Relaxed structures from a DFT study of O on As's site at the coherent twin boundary on (111) in BAs (F-43m); a rotation twin

They can include metastable forms, forms that only their symmetry keeps from distorting, and reference structures, such as a clean host or a free molecule. Many lattices were held, and may come from another functional. Learned potentials proposed many of the starting structures, and made any amorphous part.

A periodic cell with the fault and a point defect at one site (143 As, 144 B and 1 O atoms, charge +1), relaxed in r2SCAN:
288
Lattice="10.1538 -5.8623 0 0 11.7246 0 0 0 33.2042" pbc="T T T"
As 8.456 -2.932 2.046
As 3.388 -0.008 2.041
As 10.152 -0.004 2.046
As 1.692 2.933 2.034
As 5.082 2.93 2.046
As 3.386 5.859 2.046
As 10.15 5.854 2.041
As 1.692 8.779 2.045
As 6.768 -0.004 2.05
As 8.46 2.926 2.051
As 6.77 5.858 2.051
As 5.078 8.788 2.051
B 5.078 -0.983 2.745
B 8.463 -0.98 2.742
B 0.005 1.95 2.708
B 3.379 1.95 2.709
B 6.767 1.948 2.747
B 10.152 1.947 2.743
B 1.693 4.884 2.733
B 5.077 4.882 2.742
B 8.461 4.88 2.745
B 3.387 7.81 2.743
B 6.771 7.811 2.747
B 1.693 10.741 2.711
As 6.777 -3.912 4.822
As 10.136 -3.898 4.809
As 5.075 -0.982 4.817
As 8.457 -0.976 4.815
As 10.151 1.948 4.816
As 3.403 1.965 4.81
As 6.762 1.95 4.822
As 1.692 4.892 4.804
As 5.082 4.886 4.815
As 8.464 4.88 4.818
As 3.387 7.811 4.816
As 1.692 10.713 4.809
B 1.693 0.967 5.165
B 6.769 -1.957 5.512
B 5.067 0.968 5.517
B 8.455 0.976 5.513
B 0.011 3.918 5.498
B 3.374 3.919 5.498
B 6.77 3.905 5.512
B 10.147 3.899 5.513
B 1.693 6.837 5.508
B 5.084 6.839 5.513
B 8.472 6.831 5.516
B 3.391 9.761 5.512
As 8.61 -4.885 7.582
As 6.76 -1.954 7.581
As 10.132 -1.956 7.568
As 4.927 0.977 7.582
As 8.42 0.983 7.582
As 3.407 3.905 7.567
As 6.779 3.909 7.581
As 1.692 6.821 7.578
As 5.117 6.845 7.582
As 0.035 9.762 7.581
As 3.35 9.763 7.581
O 1.691 0.509 7.889
B 5.066 -2.916 8.279
B 8.462 -2.935 8.28
B 0.353 0.008 8.265
B 3.03 0.01 8.264
B 6.688 0.003 8.274
B 10.14 0.015 8.287
B 5.076 2.927 8.28
B 8.472 2.946 8.279
B 3.398 5.877 8.286
B 6.849 5.865 8.274
B 1.693 8.75 8.269
B 1.693 3.244 8.397
As 5.073 -2.921 10.37
As 8.459 -2.931 10.371
As 0.035 0 10.367
As 3.35 0 10.366
As 6.754 0.004 10.365
As 10.145 0.007 10.376
As 5.079 2.932 10.371
As 8.465 2.942 10.37
As 1.692 2.961 10.404
As 3.394 5.87 10.376
As 6.785 5.866 10.365
As 1.692 8.782 10.367
B 8.478 -4.888 11.054
B 6.766 -1.949 11.064
B 10.135 -1.942 11.08
B 1.692 0.975 11.095
B 5.06 0.974 11.054
B 8.451 0.985 11.06
B 3.403 3.921 11.08
B 6.772 3.913 11.064
B 1.692 6.836 11.068
B 5.087 6.848 11.06
B 0.01 9.771 11.069
B 3.374 9.771 11.068
As 8.468 -4.884 13.13
As 3.382 -1.952 13.136
As 6.768 -1.95 13.134
As 10.149 -1.948 13.147
As 5.07 0.979 13.129
As 8.457 0.982 13.132
As 3.389 3.915 13.147
As 6.77 3.912 13.134
As 1.692 6.841 13.138
As 5.081 6.845 13.132
As 0.003 9.773 13.135
As 1.692 0.995 13.154
B 6.773 -3.905 13.82
B 10.15 -3.901 13.834
B 1.692 -0.972 13.824
B 5.074 -0.974 13.822
B 8.456 -0.97 13.826
B 3.388 1.961 13.834
B 6.765 1.957 13.82
B 1.692 4.89 13.828
B 5.082 4.893 13.826
B 8.464 4.888 13.822
B -0.001 7.819 13.824
B 3.385 7.819 13.823
As 6.771 -3.905 15.894
As 10.151 -3.903 15.903
As 1.692 -0.971 15.897
As 5.076 -0.973 15.895
As 8.46 -0.971 15.899
As 3.387 1.96 15.903
As 6.767 1.958 15.894
As 1.692 4.89 15.9
As 5.078 4.891 15.898
As 8.462 4.889 15.895
As -0.001 7.82 15.896
As 3.385 7.82 15.896
B 10.153 -5.858 16.587
B 5.078 -2.928 16.583
B 8.46 -2.926 16.588
B 3.385 0.004 16.587
B 6.767 0.004 16.586
B 1.692 2.935 16.588
B 5.078 2.937 16.588
B 8.46 2.935 16.583
B -0.001 5.867 16.587
B 3.385 5.867 16.587
B 6.771 5.867 16.585
B 1.692 8.797 16.583
As 5.077 -2.928 18.657
As 8.461 -2.927 18.659
As 0 0.004 18.659
As 3.385 0.003 18.659
As 6.769 0.004 18.658
As 1.692 2.935 18.66
As 5.078 2.936 18.659
As 8.461 2.935 18.657
As 0 5.866 18.659
As 3.385 5.866 18.659
As 6.77 5.866 18.658
As 1.692 8.798 18.657
B 8.461 -4.882 19.347
B 3.385 -1.951 19.346
B 6.768 -1.95 19.347
B 1.692 0.98 19.347
B 5.077 0.981 19.347
B 8.461 0.981 19.347
B 0 3.912 19.347
B 3.385 3.912 19.348
B 6.77 3.912 19.347
B 1.692 6.843 19.347
B 5.077 6.843 19.347
B -0.001 9.774 19.346
As 8.461 -4.883 21.419
As 3.385 -1.952 21.419
As 6.769 -1.951 21.419
As 1.692 0.98 21.419
As 5.077 0.98 21.419
As 8.461 0.98 21.419
As 0 3.911 21.419
As 3.384 3.911 21.419
As 6.769 3.911 21.419
As 1.692 6.842 21.419
As 5.077 6.842 21.419
As 0 9.773 21.418
B 6.769 -3.906 22.108
B 1.692 -0.975 22.108
B 5.076 -0.974 22.108
B 8.461 -0.975 22.108
B 0 1.957 22.108
B 3.384 1.957 22.108
B 6.769 1.956 22.108
B 1.692 4.888 22.108
B 5.077 4.888 22.108
B 8.461 4.888 22.108
B 0 7.819 22.108
B 3.384 7.819 22.108
As 6.769 -3.907 24.179
As 1.692 -0.976 24.178
As 5.076 -0.976 24.179
As 8.461 -0.976 24.178
As 0 1.955 24.178
As 3.385 1.955 24.179
As 6.769 1.955 24.178
As 1.692 4.887 24.179
As 5.077 4.887 24.178
As 8.462 4.887 24.179
As 0 7.818 24.179
As 3.384 7.818 24.178
B 5.076 -2.93 24.869
B 8.461 -2.93 24.869
B 0 0.001 24.869
B 3.384 0.001 24.869
B 6.769 0.001 24.869
B 1.692 2.932 24.869
B 5.077 2.932 24.869
B 8.461 2.932 24.869
B -0.001 5.863 24.869
B 3.384 5.863 24.869
B 6.769 5.863 24.869
B 1.692 8.794 24.869
As 5.076 -2.932 26.962
As 8.461 -2.931 26.962
As 0 -0.001 26.963
As 3.384 -0.001 26.963
As 6.768 0 26.962
As 1.692 2.931 26.962
As 5.077 2.931 26.963
As 8.461 2.931 26.962
As -0.001 5.862 26.962
As 3.385 5.862 26.962
As 6.769 5.862 26.962
As 1.692 8.793 26.963
B 6.769 -3.908 27.657
B 1.692 -0.978 27.658
B 5.077 -0.978 27.658
B 8.461 -0.977 27.657
B 0 1.954 27.657
B 3.385 1.954 27.657
B 6.769 1.954 27.658
B 1.692 4.885 27.657
B 5.077 4.885 27.657
B 8.461 4.885 27.658
B 0 7.816 27.658
B 3.385 7.816 27.658
As 5.077 -0.979 29.726
As 8.461 -0.978 29.725
As 0 1.953 29.725
As 3.385 1.953 29.725
As 6.769 1.953 29.726
As 1.692 4.884 29.725
As 5.078 4.884 29.725
As 8.461 4.883 29.726
As 0 7.814 29.726
As 3.385 7.814 29.726
As 6.769 7.815 29.726
As 1.692 10.745 29.726
B 6.77 -1.956 30.416
B 1.693 0.975 30.414
B 5.078 0.975 30.415
B 8.461 0.975 30.417
B -0.001 3.907 30.414
B 3.385 3.907 30.414
B 6.769 3.906 30.417
B 1.692 6.838 30.415
B 5.078 6.838 30.417
B 8.461 6.838 30.415
B 0 9.768 30.416
B 3.385 9.768 30.416
As 6.768 -1.957 32.489
As 10.152 -1.956 32.484
As 1.692 0.973 32.486
As 5.079 0.974 32.487
As 8.461 0.974 32.489
As 3.386 3.906 32.484
As 6.77 3.906 32.489
As 1.693 6.835 32.487
As 5.078 6.836 32.489
As 8.46 6.836 32.487
As -0.001 9.765 32.487
As 3.386 9.765 32.488
B 8.463 -2.935 33.176
B 3.386 -0.004 33.173
B 6.77 -0.003 33.182
B 1.692 2.93 33.168
B 5.076 2.927 33.176
B 8.461 2.927 33.182
B 0 5.859 33.178
B 3.386 5.859 33.178
B 6.769 5.859 33.182
B 10.153 5.858 33.173
B 1.692 8.789 33.176
B 5.078 8.79 33.182

A periodic cell with the fault and a point defect at one site (143 As, 144 B and 1 O atoms, charge +1), relaxed in r2SCAN:
288
Lattice="10.1538 -5.8623 0 0 11.7246 0 0 0 33.2042" pbc="T T T"
As 8.459 -2.932 2.047
As 3.384 -0.001 2.047
As 6.768 -0.001 2.049
As 10.153 -0.001 2.048
As 1.691 2.93 2.047
As 5.077 2.931 2.047
As 8.461 2.93 2.048
As 3.384 5.862 2.048
As 6.768 5.862 2.048
As 10.152 5.861 2.047
As 1.691 8.791 2.047
As 5.075 8.792 2.048
B 10.151 -3.908 2.735
B 5.076 -0.978 2.738
B 8.461 -0.978 2.739
B 3.385 1.954 2.735
B 6.768 1.953 2.739
B 10.153 1.953 2.738
B 1.691 4.885 2.738
B 5.076 4.885 2.739
B 8.46 4.884 2.737
B 3.383 7.816 2.739
B 6.768 7.816 2.739
B 1.691 10.745 2.735
As 10.149 -3.908 4.806
As 5.075 -0.979 4.81
As 8.459 -0.978 4.812
As 3.384 1.954 4.806
As 6.769 1.953 4.811
As 10.152 1.951 4.811
As 1.69 4.885 4.81
As 5.076 4.885 4.811
As 8.459 4.884 4.809
As 3.382 7.815 4.812
As 6.766 7.816 4.811
As 1.69 10.743 4.806
B 6.767 -1.955 5.504
B 1.69 0.975 5.484
B 5.075 0.975 5.498
B 8.46 0.975 5.504
B -0.001 3.907 5.499
B 3.382 3.907 5.498
B 6.768 3.907 5.502
B 10.151 3.906 5.498
B 1.69 6.838 5.504
B 5.075 6.839 5.504
B 8.459 6.837 5.498
B 3.382 9.77 5.5
As 1.687 0.975 7.549
As 6.765 -1.956 7.576
As 10.147 -1.954 7.573
As 5.08 0.978 7.57
As 8.46 0.974 7.576
As 3.387 3.91 7.57
As 6.769 3.908 7.572
As 10.15 3.9 7.57
As 1.689 6.837 7.576
As 5.074 6.84 7.576
As 8.453 6.84 7.57
As 3.382 9.764 7.574
B 3.38 0.002 8.237
B 1.692 2.926 8.237
B 10.149 5.859 8.237
B 8.459 -2.933 8.269
B 6.768 -0.002 8.269
B 10.153 -0.003 8.273
B 5.077 2.931 8.261
B 8.458 2.927 8.269
B 3.383 5.862 8.269
B 6.764 5.861 8.269
B 1.689 8.792 8.27
B 5.074 8.794 8.273
As 5.072 -2.925 10.369
As 8.459 -2.934 10.365
As 3.405 -0.009 10.362
As 6.773 -0.002 10.364
As 5.086 2.937 10.354
As 8.461 2.927 10.363
As 1.695 2.954 10.362
As 10.125 5.846 10.358
As 0.003 5.855 10.369
As 3.385 5.868 10.364
As 6.766 5.864 10.363
As 1.688 8.793 10.365
B 1.685 0.973 10.74
B 6.768 -1.955 11.066
B 10.152 -1.966 11.07
B 5.083 0.994 11.054
B 8.466 0.972 11.065
B 3.402 3.905 11.054
B 6.772 3.91 11.062
B 10.151 3.899 11.066
B 1.691 6.839 11.066
B 5.075 6.846 11.065
B 8.453 6.842 11.066
B 3.373 9.775 11.071
As 6.774 -1.961 13.133
As 3.309 -1.826 13.134
As 8.489 0.946 13.131
As 5.094 0.961 13.121
As 0.072 3.78 13.134
As 3.379 3.932 13.121
As 6.76 3.903 13.131
As 10.132 3.932 13.134
As 1.689 6.848 13.133
As 8.471 6.809 13.133
As 5.063 6.879 13.131
O 1.284 0.742 13.438
B 6.785 -3.909 13.827
B 5.071 -0.978 13.827
B 8.503 -1.042 13.822
B 1.522 -0.67 13.818
B 0.18 1.655 13.818
B 6.797 1.954 13.834
B 1.688 4.882 13.827
B 5.09 4.91 13.834
B 8.431 4.868 13.822
B 0.007 7.831 13.827
B 3.349 7.886 13.822
B 3.671 2.12 13.948
As 6.775 -3.907 15.895
As 5.078 -0.976 15.897
As 8.474 -0.99 15.891
As 1.67 -0.942 15.901
As 0.019 1.918 15.901
As 6.78 1.949 15.902
As 3.382 1.953 15.927
As 1.693 4.886 15.897
As 5.077 4.898 15.901
As 8.458 4.884 15.902
As 0.003 7.821 15.895
As 3.379 7.834 15.891
B 5.079 -2.93 16.585
B 8.476 -2.942 16.574
B 3.386 -0.006 16.592
B 6.776 -0.008 16.583
B 1.688 2.936 16.592
B 5.105 2.948 16.597
B 8.468 2.933 16.593
B 0.002 5.864 16.585
B 3.381 5.873 16.583
B 6.774 5.867 16.593
B 10.145 5.858 16.636
B 1.69 8.813 16.575
As 5.079 -2.93 18.658
As 8.469 -2.936 18.654
As 3.386 0.003 18.665
As 6.774 -0.002 18.658
As 1.695 2.931 18.665
As 5.08 2.934 18.67
As 8.464 2.931 18.665
As 0.002 5.864 18.658
As 3.385 5.868 18.658
As 6.77 5.865 18.665
As 10.146 5.858 18.688
As 1.691 8.803 18.655
B 3.386 -1.953 19.348
B 6.774 -1.957 19.345
B 5.081 0.977 19.35
B 0.002 3.91 19.347
B 3.386 3.913 19.35
B 1.693 6.846 19.345
B 8.46 -4.883 19.362
B 1.691 0.977 19.356
B 8.463 0.976 19.35
B 6.775 3.912 19.353
B 5.077 6.842 19.35
B 0 9.768 19.362
As 8.459 -4.883 21.43
As 3.385 -1.953 21.421
As 6.772 -1.955 21.42
As 1.694 0.978 21.427
As 5.079 0.978 21.423
As 8.463 0.977 21.423
As 0.001 3.909 21.421
As 3.386 3.911 21.423
As 6.77 3.909 21.426
As 1.693 6.842 21.42
As 5.077 6.841 21.423
As 0.001 9.768 21.43
B 6.768 -3.907 22.115
B 1.693 -0.977 22.113
B 5.079 -0.977 22.109
B 8.463 -0.977 22.111
B 0 1.956 22.113
B 3.386 1.955 22.112
B 6.771 1.954 22.112
B 1.693 4.887 22.109
B 5.077 4.887 22.112
B 8.462 4.886 22.115
B 0 7.815 22.115
B 3.385 7.818 22.111
As 6.768 -3.907 24.185
As 1.694 -0.977 24.184
As 5.078 -0.977 24.181
As 8.463 -0.977 24.182
As 0.001 1.955 24.184
As 3.386 1.955 24.183
As 6.771 1.955 24.183
As 1.693 4.886 24.181
As 5.078 4.887 24.183
As 8.462 4.886 24.185
As 0.001 7.815 24.185
As 3.385 7.818 24.182
B 5.077 -2.93 24.874
B 8.462 -2.931 24.873
B 0.001 0.001 24.873
B 3.386 0.001 24.873
B 6.77 0 24.872
B 1.693 2.932 24.873
B 5.078 2.932 24.873
B 8.462 2.931 24.874
B 0 5.862 24.874
B 3.385 5.863 24.872
B 6.769 5.863 24.874
B 1.693 8.794 24.874
As 5.077 -2.931 26.967
As 8.462 -2.931 26.967
As 0.001 0 26.967
As 3.385 0 26.966
As 6.77 0 26.966
As 1.693 2.931 26.966
As 5.078 2.931 26.966
As 8.462 2.931 26.967
As 0 5.862 26.967
As 3.385 5.862 26.966
As 6.77 5.862 26.967
As 1.693 8.793 26.967
B 6.769 -3.908 27.661
B 1.693 -0.977 27.66
B 5.078 -0.977 27.661
B 8.462 -0.977 27.661
B 0 1.954 27.66
B 3.385 1.954 27.661
B 6.77 1.954 27.661
B 1.693 4.885 27.661
B 5.077 4.885 27.661
B 8.462 4.885 27.661
B 0 7.816 27.661
B 3.385 7.816 27.661
As 6.769 -3.909 29.729
As 1.692 -0.978 29.729
As 5.077 -0.977 29.729
As 8.461 -0.978 29.729
As 0 1.954 29.729
As 3.385 1.954 29.729
As 6.769 1.953 29.729
As 1.692 4.885 29.729
As 5.077 4.885 29.729
As 8.462 4.885 29.73
As 0 7.816 29.729
As 3.385 7.816 29.73
B 8.461 -4.886 30.418
B 3.385 -1.955 30.418
B 6.769 -1.955 30.418
B 1.692 0.977 30.418
B 5.077 0.977 30.419
B 8.462 0.976 30.418
B 0 3.908 30.418
B 3.385 3.908 30.419
B 6.769 3.908 30.418
B 1.692 6.839 30.418
B 5.077 6.839 30.419
B 0 9.77 30.418
As 6.768 -1.955 32.49
As 1.692 0.976 32.49
As 5.077 0.976 32.49
As 8.461 0.976 32.49
As -0.001 3.907 32.49
As 3.384 3.907 32.491
As 6.769 3.907 32.49
As 1.692 6.838 32.49
As 5.076 6.838 32.49
As 8.461 6.838 32.49
As 0 9.769 32.49
As 3.384 9.769 32.49
B 8.461 -2.932 33.18
B 3.384 -0.001 33.18
B 6.769 -0.001 33.181
B 1.692 2.93 33.18
B 5.077 2.93 33.18
B 8.461 2.93 33.18
B -0.001 5.861 33.18
B 3.384 5.862 33.18
B 6.769 5.861 33.18
B 1.692 8.792 33.179
B 5.076 8.792 33.18
B 0 11.724 33.18

A periodic cell with the fault and a point defect at one site (143 As, 144 B and 1 O atoms, charge +1), relaxed in r2SCAN:
288
Lattice="10.1538 -5.8623 0 0 11.7246 0 0 0 33.2042" pbc="T T T"
B 5.046 2.911 0.003
As 10.134 -0.019 2.046
As 5.052 8.783 2.047
As 8.441 -2.95 2.059
As 3.356 -0.014 2.069
As 6.748 -0.014 2.052
As 1.667 2.91 2.07
As 5.032 2.904 2.09
As 8.436 2.915 2.052
As 3.363 5.848 2.052
As 6.744 5.846 2.052
As 10.132 5.848 2.058
As 1.668 8.782 2.059
B 5.055 -0.988 2.743
B 8.442 -0.993 2.74
B 6.743 1.938 2.747
B 10.13 1.931 2.734
B 1.673 4.869 2.742
B 5.052 4.868 2.747
B 8.438 4.87 2.74
B 3.363 7.804 2.741
B 6.739 7.804 2.734
B 10.136 -3.929 2.761
B 3.325 1.918 2.815
B 1.667 10.739 2.761
As 10.115 -3.932 4.84
As 5.058 -0.987 4.813
As 8.439 -0.99 4.811
As 6.744 1.942 4.815
As 10.126 1.923 4.798
As 1.675 4.872 4.813
As 5.055 4.867 4.815
As 8.44 4.872 4.808
As 3.363 7.801 4.811
As 6.729 7.806 4.798
As 1.654 10.724 4.84
As 3.289 1.897 4.94
B 6.749 -1.966 5.499
B 10.137 -1.964 5.493
B 5.05 0.965 5.508
B 8.438 0.961 5.502
B 3.362 3.889 5.508
B 6.751 3.897 5.502
B 10.129 3.857 5.482
B 1.673 6.826 5.499
B 5.052 6.826 5.502
B 8.406 6.842 5.481
B 3.368 9.759 5.492
B 1.514 0.873 5.795
O 1.29 0.744 7.259
As 8.474 -4.873 7.535
As 0.017 9.774 7.535
As 6.776 -1.952 7.57
As 10.131 -1.944 7.556
As 5.095 0.998 7.566
As 8.465 0.993 7.57
As 3.413 3.912 7.566
As 6.777 3.912 7.57
As 1.698 6.843 7.569
As 5.093 6.834 7.57
As 3.383 9.745 7.556
B 0.178 0.102 7.976
B 5.105 -2.939 8.285
B 8.464 -2.932 8.27
B 6.794 -0.007 8.288
B 5.091 2.938 8.296
B 8.478 2.955 8.268
B 0.008 5.889 8.285
B 3.392 5.886 8.288
B 6.799 5.863 8.268
B 1.694 8.794 8.27
B 3.673 -0.166 8.377
B 1.693 3.263 8.377
As 0.081 0.046 10.222
As 5.103 -2.924 10.371
As 8.477 -2.92 10.357
As 3.437 -0.002 10.382
As 6.805 0.015 10.372
As 5.106 2.948 10.379
As 1.717 2.976 10.382
As 8.49 2.957 10.355
As 0.02 5.881 10.37
As 3.416 5.884 10.372
As 6.807 5.874 10.355
As 1.71 8.8 10.358
B 8.52 -4.879 11.013
B 1.72 0.992 11.025
B 0.035 9.817 11.013
B 3.404 -1.962 11.069
B 6.792 -1.94 11.064
B 5.121 0.997 11.074
B 8.491 1.003 11.063
B 0.003 3.928 11.069
B 3.425 3.936 11.073
B 6.802 3.927 11.062
B 1.717 6.851 11.064
B 5.115 6.851 11.063
As 8.501 -4.879 13.099
As 3.407 -1.946 13.136
As 6.794 -1.942 13.13
As 1.724 0.995 13.112
As 5.104 0.99 13.14
As 8.487 0.995 13.13
As 0.019 3.923 13.135
As 3.41 3.924 13.14
As 6.796 3.923 13.129
As 1.715 6.854 13.131
As 5.106 6.851 13.13
As 0.026 9.801 13.099
B 6.804 -3.9 13.806
B 1.715 -0.961 13.807
B 5.101 -0.967 13.821
B 8.482 -0.96 13.82
B 0.025 1.965 13.807
B 3.41 1.968 13.819
B 6.796 1.971 13.822
B 1.713 4.9 13.821
B 5.105 4.9 13.822
B 8.49 4.901 13.809
B 0.025 7.842 13.806
B 3.41 7.825 13.82
As 6.796 -3.901 15.884
As 1.711 -0.963 15.885
As 5.097 -0.968 15.894
As 8.481 -0.965 15.892
As 0.023 1.962 15.885
As 3.404 1.964 15.893
As 6.79 1.965 15.894
As 1.711 4.896 15.894
As 5.098 4.896 15.894
As 8.484 4.897 15.885
As 0.021 7.834 15.884
As 3.406 7.826 15.892
B 5.1 -2.924 16.577
B 8.483 -2.922 16.577
B 0.019 0.01 16.579
B 3.403 0.009 16.58
B 6.788 0.01 16.582
B 1.711 2.941 16.58
B 5.096 2.941 16.582
B 8.482 2.944 16.579
B 0.019 5.877 16.577
B 3.404 5.872 16.582
B 6.792 5.872 16.579
B 1.712 8.806 16.577
As 5.094 -2.926 18.653
As 8.478 -2.925 18.652
As 0.016 0.007 18.653
As 3.399 0.006 18.654
As 6.784 0.007 18.656
As 1.707 2.937 18.654
As 5.092 2.938 18.656
As 8.477 2.939 18.653
As 0.015 5.872 18.653
As 3.4 5.869 18.656
As 6.786 5.869 18.653
As 1.708 8.802 18.652
B 8.476 -4.879 19.344
B 3.4 -1.949 19.342
B 6.785 -1.949 19.343
B 1.706 0.983 19.344
B 5.091 0.983 19.345
B 8.476 0.984 19.344
B 0.014 3.916 19.342
B 3.398 3.914 19.344
B 6.784 3.914 19.344
B 1.706 6.847 19.343
B 5.092 6.845 19.344
B 0.015 9.777 19.344
As 8.471 -4.883 21.418
As 3.395 -1.952 21.417
As 6.779 -1.952 21.417
As 1.702 0.98 21.418
As 5.086 0.98 21.418
As 8.471 0.98 21.418
As 0.01 3.911 21.417
As 3.394 3.911 21.418
As 6.779 3.911 21.418
As 1.702 6.843 21.418
As 5.087 6.842 21.418
As 0.01 9.773 21.418
B 6.778 -3.906 22.108
B 1.701 -0.975 22.108
B 5.086 -0.975 22.107
B 8.47 -0.975 22.107
B 0.009 1.956 22.107
B 3.393 1.956 22.108
B 6.778 1.956 22.108
B 1.701 4.888 22.107
B 5.085 4.887 22.108
B 8.47 4.887 22.108
B 0.008 7.819 22.108
B 3.393 7.818 22.107
As 6.773 -3.91 24.18
As 1.696 -0.979 24.18
As 5.081 -0.979 24.18
As 8.465 -0.978 24.18
As 0.003 1.953 24.18
As 3.388 1.953 24.181
As 6.773 1.953 24.18
As 1.696 4.884 24.18
As 5.08 4.884 24.18
As 8.465 4.884 24.18
As 0.004 7.815 24.18
As 3.388 7.815 24.18
B 5.079 -2.933 24.872
B 8.464 -2.933 24.872
B 3.387 -0.002 24.872
B 6.772 -0.002 24.872
B 1.695 2.929 24.872
B 5.079 2.929 24.872
B 8.464 2.929 24.872
B 0.002 5.86 24.872
B 3.387 5.86 24.872
B 6.771 5.86 24.872
B 1.695 8.791 24.872
B 0.002 11.722 24.872
As 8.458 -2.937 26.967
As 3.38 -0.006 26.967
As 6.765 -0.006 26.967
As 10.15 -0.006 26.967
As 1.688 2.925 26.967
As 5.073 2.925 26.967
As 8.457 2.925 26.967
As 3.381 5.857 26.967
As 6.765 5.856 26.967
As 10.149 5.856 26.967
As 1.688 8.788 26.967
As 5.073 8.788 26.967
B 10.149 -3.915 27.662
B 5.072 -0.983 27.664
B 8.457 -0.984 27.663
B 3.38 1.948 27.663
B 6.764 1.947 27.663
B 10.149 1.948 27.663
B 1.688 4.879 27.663
B 5.072 4.878 27.663
B 8.455 4.878 27.664
B 3.38 7.811 27.663
B 6.764 7.81 27.662
B 1.687 10.741 27.662
As 10.143 -3.919 29.732
As 5.066 -0.986 29.734
As 8.452 -0.987 29.733
As 3.374 1.945 29.733
As 6.757 1.944 29.734
As 10.143 1.945 29.732
As 1.682 4.876 29.734
As 5.065 4.875 29.734
As 8.448 4.874 29.736
As 3.374 7.808 29.733
As 6.759 7.807 29.732
As 1.681 10.739 29.732
B 6.759 -1.964 30.423
B 10.144 -1.966 30.424
B 1.681 0.967 30.424
B 5.064 0.968 30.426
B 8.45 0.967 30.422
B 3.373 3.897 30.426
B 6.753 3.896 30.429
B 10.142 3.899 30.424
B 1.681 6.83 30.423
B 5.065 6.83 30.422
B 8.45 6.829 30.424
B 3.372 9.763 30.424
As 6.754 -1.967 32.496
As 10.138 -1.97 32.497
As 1.675 0.965 32.498
As 5.057 0.964 32.501
As 8.445 0.964 32.494
As 3.365 3.894 32.501
As 6.744 3.891 32.506
As 10.135 3.896 32.497
As 1.676 6.828 32.496
As 5.059 6.828 32.494
As 8.444 6.825 32.497
As 3.365 9.761 32.497
B 8.446 -2.946 33.189
B 3.365 -0.01 33.195
B 6.752 -0.013 33.185
B 10.137 -0.016 33.182
B 1.676 2.915 33.195
B 8.441 2.917 33.186
B 3.367 5.85 33.185
B 6.749 5.848 33.186
B 10.137 5.85 33.189
B 1.674 8.783 33.189
B 5.057 8.783 33.182
